Q: What does WC give for AsIn5N2PSb (space group Cm, #8) (remark: doubtful: it includes the strain energy of another functional's geometry)?
A: The energy of mixing from In5N2PAs2 and In5N2PSb2 in the Imm2 structure is -0.046 meV/atom.